With r2SCAN, we obtain for the (101) facet of copper selenophosphate (No. 121) (top layer a half-occupied layer of Cu, then Se and Cu) an isotropic surface stress f (tensile positive) of -0.4 N/m.
Calculations on the (001) surface of Ti2Ir (I4/mmm) (ending in Ti over Ir) with r2SCAN yield an isotropic surface stress f (tensile positive) of 2.0 N/m.